crystal & space group & system & functional & remark & minimum first-shell coordination distance d$_{min}$ of Cu [Å] \\
\hline
Au$_{2}$CuSn$_{4}$ & C2/m & (010) biaxial strain, ε = +3% & DFT-r2SCAN & doubtful & 2.717 \\